{"formula": "Bi₂Sb₂SeTe₂S₃", "case": "nanosheet", "xc": "DFT (LDA)", "remark": "doubtful: it includes the strain energy of another functional's geometry", "alloy formation energy referenced to the corresponding Bi₂Sb₂SeTe₅ and Bi₂Sb₂SeS₅ sheets [meV per atom]": -3.657}